Computed values

| formula | symmetry | functional | remark | top optical phonon [cm-1] |
|---|---|---|---|---|
| ScAlIn | F-43m | SevenNet-l3i5 (machine-learned potential) | without LO-TO splitting | 299 |
| LaTi2Ir3 | P4/mmm | PBEsol | without LO-TO splitting | 322 |